Simulation summary

crystal & symmetry & system & method & remark & result \\
\hline
amorphous InGaZnO4 & - & In atom (bonded to 6 O; to 5 O without the defect; 3.81 Å from the defect) at an O vacancy holding one H (charge -1; as H on metal; the missing O was bonded to 1 In, 1 Ga and 1 Zn; nearest metals Zn at 1.7 Å, In at 1.9 Å, Ga at 2.3 Å, Ga at 2.6 Å and Ga at 3.1 Å) & r2SCAN & not checked against measurements; a learned potential made the glass; it may ionize in a larger cell; metals trap two of the electrons, and in HSE06 such forms are almost never as stable as charge +1; without the cell's charged background, about 0.2 eV higher per unit of positive charge; with the core hole its sign may differ & initial-state In 1s binding-energy shift (relative to its element's mean in the defect-free film) -0.34 eV; initial-state In 1s binding-energy shift (relative to the same atom without the defect) 0.19 eV \\
amorphous In-Ga-Zn oxide (In:Ga:Zn = 10:1:1) & - & O atom (bonded to 4 In; 3.39 Å from the defect) at interstitial H (charge +1; as a hydroxyl; nearest metals In at 2.5 Å, In at 2.6 Å, In at 2.6 Å, In at 2.7 Å and In at 3.2 Å) & r2SCAN & not checked against measurements; a learned potential made the glass; without the cell's charged background, about 0.2 eV higher per unit of positive charge; with the core hole its sign may differ & initial-state O 1s binding-energy shift (relative to its element's mean in the defect-free film) -0.13 eV; initial-state O 1s binding-energy shift (relative to the same atom without the defect) 0.20 eV \\
aqueous conversion of [Mg(C3H3O4)(H2O)4]⁺ (octahedral, singlet, ligand bound by 2 carboxyl O, protonated at carboxyl O) to [Mg(C3H3O4)(H2O)5]⁺ (octahedral, singlet, ligand bound by 1 carboxyl O, protonated at carboxyl O) & - & balanced by liquid water; ligand, in any protonation state: malonate & ωB97M-V/SMD//B3LYP-D4 with no outer waters & not checked against measurements & standard Gibbs energy change at 25 °C 4.8 kJ/mol \\
S at the Σ3 (111)[1-10] symmetric tilt grain boundary in bcc W & - & 1.44 solute atoms per nm² & r2SCAN & this method missed its lab check & segregation energy from its most stable site in bulk W (negative if bound) (most stable site) -3.17 eV \\
hydroxylated h-La$_2$O$_3$(0001) (10.0 OH nm⁻²) & - & band of the Hf-O stretch of O bonded to Hf and three La (mixed with the La-O stretch of O bonded to Hf and three La; one mode per cell) at the reacting site before the step O-HfCl3* + H2O → O-HfCl2(OH)* + HCl (earlier: HfCl4 binds at O-H and loses Cl as HCl), 1.2 nm² surface cell & rev-vdW-DF2 & not checked against measurements; one of several forms of this termination & infrared intensity (per cell, field normal to the surface) 58 km/mol \\
the reaction Ir(hfac)(CO)2* → Ir(hfac)(CO)* + CO* on Ir(211) precovered with 2.2 B per nm² & - & 1.82 nm² cell, hfac: hexafluoroacetylacetonate & rev-vdW-DF2 & - & Ir-C distance in the transition state (breaking bond) 2.55 Å; magnitude of the transition state's imaginary frequency (rigid slab) 77 cm-1; net Bader charge on the adsorbate in the transition state -0.34 e; zero-point correction to the forward barrier -0.01 eV \\
aqueous Si-Br scission on post-halogen-etch Si (Si(SiH$_3$)$_3$-Br cluster) with F⁻ as the attacking species & - & 6 additional explicit water molecules, 1 M etchant, associative mechanism & PBE0-D3(BJ)/SMD//B3LYP-D4 & this method missed its lab check; the change with temperature is unreliable; rough, as its top isn't a saddle & log10 of the Eyring rate per bond in s⁻¹ (80 °C, 1 mol/L of etchant) 6.8 \\
V_O near the interface of SiO$_2$ on Si$_{0.75}$Ge$_{0.25}$(110), Si$_{0.75}$Ge$_{0.25}$ lattice-matched in plane to Si & - & site in the amorphous SiO$_2$ film, 5.1 Å off interface 1, CN = 2 (Si) & HSE06 & one site in one model; the carrier is trapped on other atoms nearby; its rebonding leaves an atom further out short of a bond; the defect moves or rebonds away from this site; not converged with the cell's size; this method missed its lab check & effective correlation energy U (charge +1) -1.30 eV \\
substitutionally Si-doped MgZnO$_2$ (Pmc21, 12.5% of Zn sites, 2.6×10²¹ cm⁻³) & - & chemically ordered alloy, neutral supercell dopants, host r2SCAN lattice constants, m site symmetry, SOC neglected & LAK on r2SCAN geometries & not checked against measurements; the host is distorted throughout the cell; the conduction band edge is ill-defined & shift on doping of the lowest level into which the conduction band edge splits -1.127 eV; spectral weight of the lowest level into which the conduction band edge splits 51 %; shift on doping of the second-lowest level into which the conduction band edge splits 1.328 eV; spectral weight of the second-lowest level into which the conduction band edge splits 38 % \\
a-Ga-Zn-O (cation ratio Ga:Zn = 1:1) & - & O atom (bonded to 4 Zn; 3.43 Å from the defect) at an O vacancy with one H 2.8 Å away (charge -1; as H on metal; the missing O was bonded to 2 Ga and 1 Zn; the metals nearest to the vacant site are Ga at 1.5 Å, Zn at 1.9 Å, Ga at 2.1 Å, Zn at 3.3 Å and Ga at 3.4 Å) & r2SCAN & not checked against measurements; a learned potential made the glass; metals trap two of the electrons; without the cell's charged background, about 0.2 eV higher per unit of positive charge; with the core hole its sign may differ & initial-state O 1s binding-energy shift (relative to its element's mean in the defect-free film) -0.06 eV; initial-state O 1s binding-energy shift (relative to the same atom without the defect) -0.02 eV \\
MoO$_2$Cl$_2$ on clean InAs(110) & - & undissociated, 0.64 molecules/nm² & rev-vdW-DF2//r2SCAN+rVV10 & the same calculation in r2SCAN+rVV10 missed its lab check & adsorption energy (negative if bound) -1.16 eV \\
Mn diffusion along the Σ17 (410)[001] symmetric tilt grain boundary in fcc Cu & - & - & RPBE & the same calculation in r2SCAN missed its lab check & energy of the substitutional Mn above the most stable state of Mn there 0.00 eV; energy of the pair of substitutional Mn and a vacancy on Cu sites above the most stable state of Mn there 0.34 eV; energy of the Mn interstitial or interstitialcy above the most stable state of Mn there 0.29 eV \\
beta-Si3N4 & P63/m & Tc on Si's site, charge +1, spin 1, about Cs symmetry, nucleus: N with 2 Si at 1.76 Å and 1 Tc at 1.92 Å, 1.92 Å from the atom with the most spin & HSE06 & - & principal ¹⁴N hyperfine value (smallest in size) -3.15 MHz; principal ¹⁴N hyperfine value (middle in size) 4.59 MHz; principal ¹⁴N hyperfine value (largest in size) -4.89 MHz; core-polarization part of the isotropic ¹⁴N hyperfine coupling -3.17 MHz \\
3C-SiC & F-43m & W on Si's site, net spin 0 μB at charge +2 and 1 μB at charge +1 & DD-r2SCAN + one-dimensional multiphonon theory with HSE06 coupling & from an extrapolated curve; other routes probably dominate; such values missed their lab check badly, and real capture can be far faster & direct multiphonon capture cross-section at 300 K (electron capture at charge +2) 4.3e-23 cm² \\
Ru & P63/mmc & Ti-B pair (Ti on Ru's site and interstitial B), 96-site supercell, 4.51 Å apart, sharing 1 host neighbour, B beside 6 Ru & RPBE on rescaled r2SCAN geometries & not checked against measurements & binding energy (positive if they attract) 0.055 eV \\
hydroxylated α-cristobalite SiO$_2$(101) (single silanols, 4.9 OH/nm²) & - & C atom (in C3H9O4Si; bonded to 2 H, O and C) of the adsorbed product of the step O-SiHMe(OEt)* + O3 → O-SiH(OEt)(OOOMe)* (earlier: SiHMe(OEt)2 binds at O-H and loses OEt as EtOH), surface coverage 0.61 nm⁻² & HSE06 ΔSCF on r2SCAN+rVV10 geometries & not checked against measurements; the product may have lower forms & core-level C 1s binding-energy shift (relative to C bonded to 2 H, O and C in gaseous SiHMe(OEt)2) 0.19 eV \\